[transition-state theory on rev-vdW-DF2//r2SCAN+rVV10] H-terminated Ge(100)-(2×1) with one H per dimer atom, reaction Ge-H* + SiH2Cl2 → Ge-Cl* + SiH3Cl (ligand's swap with surface hydrogen), surface supercell of 1.28 nm² (remark: not checked against measurements): lg(k/s⁻¹), adsorbed state → TS, at 300 °C = 2.3, lg(k/s⁻¹), adsorbed state → TS, at 400 °C = 3.8
[transition-state theory on HSE06-D3(BJ)//r2SCAN+rVV10 with a ωB97M-V cluster correction] Si(100)-(2×1), with one H on each dimer atom, reaction Si-H* + Ge2H6 → Si-GeH3* + GeH4 (ligand exchange on a hydrogen-ended surface; GeH3 = germyl), 1.18 nm² cell (remark: not checked against measurements): log10(kf/s⁻¹) at 300 °C starting from the adsorbed pre-reaction complex = -10.6, log10(kf/s⁻¹) at 400 °C starting from the adsorbed pre-reaction complex = -7.1